Simulation summary

## HfNb$_{5}$C$_{3}$N$_{3}$ in P3m1, neutral C on the N site (C$_{\mathrm{N}}$) (site 2 of 3), 48-atom cell
vdW-DF3-opt1 results
N(E) within ~0.4 eV of E$_{F}$: 0.349 states/eV per atom

## Zr$_{7}$In in Fm$\bar{3}$m, neutral Zr on the In site (Zr$_{\mathrm{In}}$), 32-atom cell
r2SCAN results
N(E) within ~0.4 eV of E$_{F}$: 1.314 states/eV per atom

## BSF in P2$_{1}$/m, substitutional Br impurity at the S site (Br$_{\mathrm{S}}$), 1 in 16
HSE06+D3(BJ) results
remark: doubtful: the k-mesh, or the interpolation on it, may be too coarse
theoretical largest energy gap near the Fermi level: 3.868 eV

## YScSb2 in P-3m1, (10-10) surface, 14.5 Å film
HSE06 results
remark: doubtful: it includes the strain energy of another functional's geometry
E$_{surf}$: 0.88 J/m²

## AuCuAl in Ama2
r2SCAN results
remark: doubtful
N(E) within ~0.4 eV of E$_{F}$: 0.243 states/eV per atom

## U$_{2}$OsAl$_{3}$ in P6$_{3}$/mmc
PBEsol+SOC results
N(E) within ~0.4 eV of E$_{F}$: 1.757 states/eV per atom
maximum site-projected spin moment: 1.618 μB
magnitude of the largest atomic orbital magnetic moment: 1.133 μB

## HfZr$_{2}$MoC$_{4}$ in C2/m, (010) surface, 8.1 Å film
PBEsol results
theoretical band gap: 0.00 eV

## Ru2AlSi in P4/mmm, Cu substituting for Ru, 1 in 16
HSEsol results
N(E) within ~0.4 eV of E$_{F}$: 0.182 states/eV per atom